{"formula": "Sr2PbO4-type Cd2O4Sn", "case": "-2.4% biaxial strain in the (100) plane", "xc": "rev-vdW-DF2", "calculated direct band gap [eV]": 0.644}
{"formula": "AlBiO6Zn2", "sg": "R3, No. 146", "case": "-3% biaxial strain in the (11-20) plane, other dimensions held", "xc": "DFT (PBEsol)", "strain energy per atom [meV/atom]": 23.15, "mean in-plane stress (negative in compression) [GPa]": -12.23}
{"formula": "Li2SiTe4Zn", "sg": "I-42m, No. 121", "xc": "BLYP+D3(BJ)-ATM", "volume [A^3/atom]": 27.2}
{"formula": "Ge2HfLa2Zr", "sg": "Immm, No. 71", "xc": "r²SCAN+D3(BJ)-ATM+SOC", "density of electronic states g(E) within roughly 0.2 eV on either side of the Fermi level [states/eV per atom]": 1.202}